Computed values

r2SCAN gives tetragonal Hf2 K1 N3 in #139 (species: K N2, start: crystal) a releasable K content by mass of 8.9 % and a theoretical gravimetric N₂ release capacity of 9.6 %.